First-principles data

Formula  Space group  System  Method  Remark  Result
CaLaInSn  #216  neutral interstitial Sn (Sn_i), 32-atom supercell  LDA  -  N(E) within ~0.4 eV of EF 0.645 states/eV per atom
Mn3Fe4  R3  -  AM05  -  N(E) within ~0.4 eV of EF 1.368 states/eV per atom; degree of spin polarisation around EF 42.56 %; maximum atom-resolved spin moment 2.175 Bohr magnetons
Ti2W2AlC3  P-6m2  -  HLE17  -  N(E) within ~0.4 eV of EF 0.587 states/eV per atom
pyrite-type IrO2  -  Se-on-O substitution (Se_O), site fraction 1/16  vdW-DF-cx  -  N(E) within ~0.4 eV of EF 0.574 states/eV per atom
Zr4Ti4CuAg3  #8  -  PBEsol  -  N(E) within ~0.4 eV of EF 0.855 states/eV per atom; enthalpy of mixing ΔH_mix from the I4mm end members ZrTiAg and ZrTiCu 13.32 meV/atom
YScAsSe  #160  neutral missing Se atom (v_Se), 52-atom supercell  mBEEF  -  N(E) within ~0.4 eV of EF 0.476 states/eV per atom
Au3Ag5In4  P3m1  neutral Au-on-Ag antisite (next to 6 Ag and 6 In), 48-atom cell  r²SCAN+SOC  -  N(E) within ~0.4 eV of EF 0.286 states/eV per atom
orthorhombic PtSi  #62  Bi-on-Pt substitution (Bi_Pt), site fraction 1/16  r²SCAN+SOC  -  N(E) within ~0.4 eV of EF 0.307 states/eV per atom
Y8SiSe3S4  R-3m  -  LDA  -  N(E) within ~0.4 eV of EF 0.372 states/eV per atom
Hf3TiBi2P2  #156  -  HISS+SOC  -  N(E) within ~0.4 eV of EF 0.209 states/eV per atom
Sn2Ge5  #2  Si-on-Ge substitution (Si_Ge) (site 2 of 5), site fraction 1/20  PBEsol  -  N(E) within ~0.4 eV of EF 0.089 states/eV per atom
VMoPt14  P4/mmm  neutral H interstitial, 32-atom cell  r2SCAN  -  N(E) within ~0.4 eV of EF 0.906 states/eV per atom; degree of spin polarisation around EF 13.90 %; net magnetic moment of the simulation cell (spin only) 2.026 Bohr magnetons; maximum atom-resolved spin moment 1.396 Bohr magnetons
Ca2Pd3Sb2  #12  neutral missing Pd atom (v_Pd) (6-fold site), 28-atom supercell  HSE12s  -  N(E) within ~0.4 eV of EF 0.338 states/eV per atom
RhHg2  #123  neutral Hg on the Rh site (Hg_Rh), 24-atom supercell  MS1  -  N(E) within ~0.4 eV of EF 0.383 states/eV per atom
elpasolite Rb2NaVF6  -  -  AM05  -  N(E) within ~0.4 eV of EF 0.419 states/eV per atom; degree of spin polarisation around EF 100 %; maximum atom-resolved spin moment 1.812 Bohr magnetons
KBaTa2O6  Fm-3m  -  PBEsol  -  N(E) within ~0.4 eV of EF 0.168 states/eV per atom
BaSrRu2O6  #121  Bi-on-Ru substitution (Bi_Ru), site fraction 1/6  PBEsol  -  N(E) within ~0.4 eV of EF 0.495 states/eV per atom; degree of spin polarisation around EF -10.67 %; net magnetic moment of the simulation cell (spin only) 8.877 Bohr magnetons; maximum atom-resolved spin moment 1.088 Bohr magnetons
Fe9O10  #2  neutral interstitial Fe (Fe_i), 38-atom supercell  HSE06  not the ground state  N(E) within ~0.4 eV of EF 0.061 states/eV per atom; degree of spin polarisation around EF -100 %; net magnetic moment of the simulation cell (spin only) 78 Bohr magnetons; maximum atom-resolved spin moment 3.889 Bohr magnetons
BaRuPtO6  P312  -  r2SCAN  -  N(E) within ~0.4 eV of EF 0.309 states/eV per atom; degree of spin polarisation around EF 81.51 %; maximum atom-resolved spin moment 1.307 Bohr magnetons
Ti4N3  #65  neutral interstitial Ti (Ti_i), 28-atom supercell  LDA  -  N(E) within ~0.4 eV of EF 0.495 states/eV per atom
LaZrNi8B2  #191  neutral La on the Ni site (La_Ni) (6-fold site), 36-atom supercell  r²SCAN+rVV10  -  N(E) within ~0.4 eV of EF 0.537 states/eV per atom
ScV2AlO6  R3  neutral H interstitial, 40-atom cell  PBEsol  -  N(E) within ~0.4 eV of EF 0.434 states/eV per atom; degree of spin polarisation around EF 98.14 %; net magnetic moment of the simulation cell (spin only) 17 Bohr magnetons; maximum atom-resolved spin moment 1.714 Bohr magnetons
Ba4ZnAl  #123  neutral Ar interstitial (Ar_i), 24-atom supercell  HSE06  -  N(E) within ~0.4 eV of EF 0.721 states/eV per atom
4Hb-TaSe2  P63/mmc  -  LDA  -  N(E) within ~0.4 eV of EF 0.583 states/eV per atom